First-principles data

AlV2C (space group No. 194), vacancy-mediated Cr diffusion, Al-site substitutional–vacancy pair, vacancy also on the Al site; RPBE on r²SCAN geometries (remark: the same calculation in r2SCAN missed its lab check; diffusion in real samples may be far faster); equilibrium-vacancy diffusion activation energy with μ_Al set to bulk Al 3.65 eV